Calculated properties

With r2SCAN molecular dynamics, we obtain for a recoiling Ga atom in GaN (P63mc) (wurtzite structure, bonded to 4 N, 192-atom cell at 0 K, kicked about 3° off [0001], 3° from pointing at a bonded neighbour, on a line that passes 0.1 Å from the N atom 1.9 Å ahead) (remark: not checked against measurements) a displacement threshold energy E_d for creating a stable defect of any kind of 41.0 eV and a TDE for Frenkel pair production (PKA or any other atom) of 41.0 eV. With r2SCAN molecular dynamics, we obtain for a recoiling O atom in InGaZnO4 (layered, Ga/Zn-ordered structure, axes b < a < c, bonded to 2 Ga and 2 Zn, 182-atom cell at 0 K, kicked along [-0.03 -1 -0.16], 44° from pointing at a bonded neighbour, on a line that passes 0.7 Å from the Ga atom 3.9 Å ahead) (remark: this method missed its lab check in oxides; may be off, as a trajectory didn't conserve energy well; may depend on the k-points and the cell's size) a displacement threshold energy E_d for creating a stable defect of any kind of 16.4 eV and a TDE for Frenkel pair production (PKA or any other atom) of 16.4 eV.